At the LDA level, the $\mathrm{Nb_{Mo}}$ defect in W-Mo-Al compound W$_{2}$MoAl [Ama2, #40] (1 in 8) shows an average DOS within approximately ±0.4 eV of the Fermi level of 0.391 states/eV per atom.
At the r2SCAN+SOC level, a neutral Sc vacancy (12-fold site) in Sc5Ga2Te [Fmmm] (32-atom cell) shows an average DOS within approximately ±0.4 eV of the Fermi level of 1.054 states/eV per atom.
At the r2SCAN+rVV10 level, silver tin selenide (Ag$_{5}$SnSe$_{6}$) [C2/m, #12] shows an average DOS within approximately ±0.4 eV of the Fermi level of 0.423 states/eV per atom.
At the HSE06 level, the $\mathrm{Zn_{Ag}}$ defect in Ag-In-Ga compound AgInGa$_{2}$ [P4/mmm, #123] (1 in 8) shows an average DOS within approximately ±0.4 eV of the Fermi level of 0.323 states/eV per atom.
According to HSE06, the $\mathrm{Ga_{Au}}$ defect (site 3 of 3) in Au-Ag compound Au$_{5}$Ag [P$\bar{6}$m2, #187] (2.22% Ga) has an average DOS within approximately ±0.4 eV of the Fermi level of 0.245 states/eV per atom.
According to HSE06, the neutral $\mathrm{C_{i}}$ defect in V-Ni-Zn compound VNi$_{2}$Zn [P4/mmm, #123] (32-atom cell) has an average DOS within approximately ±0.4 eV of the Fermi level of 0.441 states/eV per atom.
At the SG4 level, the Mg-Y-Sc compound MgYSc$_{4}$ [P4/mmm, #123] shows an average DOS within approximately ±0.4 eV of the Fermi level of 1.635 states/eV per atom.
At the HSE06 level, a neutral Ag-on-Pt antisite in Pt4Ag5 [I4/mmm] (27-atom cell) shows an average DOS within approximately ±0.4 eV of the Fermi level of 0.353 states/eV per atom.
At the AM05 level, TaWGe [P-62m] shows an average DOS within approximately ±0.4 eV of the Fermi level of 0.407 states/eV per atom.
At the r2SCAN level, a neutral Nb-on-W antisite (site 2 of 3) in NbW7 [R-3m] (32-atom cell) shows an average DOS within approximately ±0.4 eV of the Fermi level of 0.381 states/eV per atom.
At the r2SCAN-L level, NbGeTe$_{4}$ [Cmc2$_{1}$, #36] shows an average DOS within approximately ±0.4 eV of the Fermi level of 0.436 states/eV per atom.
At the r2SCAN level, the Zn-Cu-Ag compound Zn$_{2}$CuAg [Imma, #74] shows an average DOS within approximately ±0.4 eV of the Fermi level of 0.253 states/eV per atom.
At the HSEsol level, Sc3Hf3MnTeSe [P-6] shows an average DOS within approximately ±0.4 eV of the Fermi level of 0.522 states/eV per atom, a degree of spin polarisation around E$_{F}$ of -6.42 % and a max. atomic spin moment m$_{s}$ of 2.789 μ_B.
At the PBEsol level, Sc6MnAs2 [P-62m] shows an average DOS within approximately ±0.4 eV of the Fermi level of 0.855 states/eV per atom.
At the PBEsol level, the Zr-Ti-Sn compound ZrTiSn [P$\bar{6}$2m, #189] shows an average DOS within approximately ±0.4 eV of the Fermi level of 0.763 states/eV per atom.
According to SG4, a neutral Ag-on-Sc antisite in Mg2Sc2Ag3Zn [P-4m2] (32-atom cell) has an average DOS within approximately ±0.4 eV of the Fermi level of 0.550 states/eV per atom.